First-principles data

At the r2SCAN level, post-spinel NaRu$_{2}$O$_{4}$ shows a maximum magnetic moment on an individual atom of 0.80 Bohr magnetons, a saturation magnetization of 0.00 T, a spin polarization ratio at the Fermi energy (absolute value) of 0.00 % and an energy of the lowest non-ferromagnetic order relative to the ferromagnetic state of -10 meV per magnetic atom.
According to r2SCAN+U, dicalcium ferrite (Ca$_{2}$Fe$_{2}$O$_{5}$) in #62 has a maximum magnetic moment on an individual atom of 3.89 Bohr magnetons, a saturation magnetization of 0.00 T and an energy of the lowest non-ferromagnetic order relative to the ferromagnetic state of -234 meV per magnetic atom. As measured, it has an ordered moment of 4.5 μB (for Fe, 4.2 K).